We ran DFT-r2SCAN on an O atom (bonded to 4 Ga; 2.60 Å from the defect) at an O vacancy holding two H (charge 0; as two H on metals; the missing O was bonded to 3 Ga; nearest metals Ga at 1.9 Å, Ga at 1.9 Å, Ga at 2.1 Å, Ga at 3.1 Å and Ga at 3.6 Å) in amorphous In-Ga oxide (In:Ga = 1:5) (remark: not checked against measurements; a learned potential made the glass; with the core hole its sign may differ) and found that its initial-state O 1s binding-energy shift (relative to its element's mean in the defect-free film) is 0.09 eV and its initial-state O 1s binding-energy shift (relative to the same atom without the defect) is 0.01 eV. When the gas-phase ligand exchange GaF3 + Ga(CH3)3 → Ga(CH3)F2 + Ga(CH3)2F is calculated with ωB97X-D3(BJ), the Ga-C distance (new bond in the first product) is 1.93 Å, the Ga-C Mayer bond order (new bond in the first product) is 1.11, the Hirshfeld charge on the Ga in the first product is 0.69 e, the Ga-F distance (new bond in the second product) is 1.78 Å, the Ga-F Mayer bond order (new bond in the second product) is 0.93 and the Hirshfeld charge on the Ga in the second product is 0.59 e. When an O vacancy near the interface of SiO2 on the polar faces of Al0.25Ga0.75N (1.4 Å into the amorphous SiO2 from interface 2, the N face, (000-1), of Al0.25Ga0.75N against SiO2, at a site bonded to 2 Si) is calculated with TASK (remark: one site in one model; not converged with the cell's size; the same calculation in HSE06 missed its lab check), the effective correlation energy U (charge +1) is -1.29 eV. We ran r2SCAN+rVV10 on supported Sn_6 cluster on bare β-phase Si3N4(0001) (lowest total energy among the structures sampled, no cluster-surface reaction) (remark: this method missed its lab check; the surface is metastable, as it has a lower form) and found that its binding energy per atom against isolated adatoms (positive if bound) is 0.49 eV, its energy to detach one atom as an isolated adatom is 0.82 eV, its binding energy per atom against free atoms (positive if bound) is 4.49 eV, its energy to split into adsorbed clusters of 4 and 2 atoms is 0.85 eV and its energy to split into adsorbed clusters of 3 and 3 atoms is 0.48 eV. When bilayer ZnCl2 on HfS2 (CdI2-type, parallel, AbC BcA) (registry given bottom first, anions in caps, strained to a shared lattice constant a) is calculated with optB86b-vdW (remark: not checked against measurements), the energy relative to AbC AbC stacking is 9.64 meV per unit cell, the interlayer spacing between the facing atomic planes is 3.103 Å, the electrostatic potential step (vacuum above minus below) is 48.2 mV, the interlayer shear mode of rigid layers is 13.7 cm-1 and the interlayer breathing mode of rigid layers is 34.1 cm-1. When the Cl in-diffusion saddle point for the mixed Al–Ni termination of NiAl(110) (1.4 chlorine atoms per square nanometre, between its most stable site on the surface and its most stable site 2.15 to 4.3 Å down) is calculated with rev-vdW-DF2 (remark: the saddle leads to a state with a displaced host atom), the height of Cl above the clean surface's top atoms is -2.42 Å, the distance from Cl to the nearest Ni is 2.16 Å, the distance from Cl to the nearest Al is 2.26 Å and the Bader charge of Cl is -0.94 e. We ran HSE06 ΔSCF on r2SCAN+rVV10 geometries on a Br atom (bonded to Ga of the surface; accepting 3 H bonds from O) of reacted HBr (split into Br (on Ga) and H (on O)) on hydroxyl-covered β-Ga2O3(010) slab with 5.8 terminal and 5.8 bridging OH per nm² of surface (adsorbed at an areal density of 0.73/nm²) (remark: not checked against measurements; other products may be lower) and found that its core-level Br 3d5/2 binding-energy shift (relative to Br bonded to H in gaseous HBr) is -3.67 eV. When a Ca atom occupying an Al lattice site in α-Al2O3 (charge 0, spin 1/2, about C1 symmetry, nucleus: Al with 6 O at 1.84 to 2.00 Å, 1.87 Å from the atom with the most spin) is calculated with PBEsol on HSE06 geometries (remark: the isotropic part lacks core polarization), the isotropic ²⁷Al hyperfine coupling a is -9.74 MHz and the axial ²⁷Al hyperfine coupling b (A∥ = a + 2b) is 0.78 MHz. We ran DFT-HSE06 on Au on B's site in BN [F-43m] and found that its distance from the Au atom to its nearest neighbour, N (charge -2) is 1.96 Å and its displacement of the Au atom from the lattice site (charge -2) is 0.01 Å. We ran one-shot HSE06 on r2SCAN+rVV10 orbitals and geometries on a slab model of the tetragonal ZrO2 (101) surface (P42/nmc, free-standing, 6 cation layers) (indexed on a 3.6 × 3.6 × 5.2 Å cell, clean surfaces, 1 Hf substituting for Zr per 45 Å² cell, dopants in the central layers) (remark: not checked against measurements; the k-mesh can miss a band edge) and found that its ionisation energy (mean of both faces) is 7.88 eV, its electron affinity (mean of both faces) is 2.42 eV and its theoretical band gap (counting any surface states) is 5.5 eV. We ran RPBE on rescaled r2SCAN geometries on brittle cleavage along a (100) sheet of Sc solutes occupying Cu lattice sites in Cu [Fm-3m, #225] (3.92 Sc atoms/nm² (1 per 4 primitive surface cells), charge-neutral supercell, cleaved between atomic layers 1.79 Å apart) (remark: not checked against measurements) and found that its change in the rigid work of separation per Sc atom (from the pure crystal's) is 0.06 eV, its peak traction (in rigid separation, estimated at r2SCAN's peak opening) is 17.4 GPa and its relative change in the peak traction (from the pure crystal's, estimated at r2SCAN's peak opening) is -4.8 %. We ran DD-PBE0 on HSE06 geometries on Hg on Sn's site in rutile SnO2 [P42/mnm] (charge +1, spin 1/2, about C2h symmetry, nucleus: Sn with 6 O at 2.03 to 2.09 Å, 2.03 Å from the atom with the most spin, mean of 2 alike) and found that its net spin on the atom (in its Voronoi cell) is -0.002 electrons.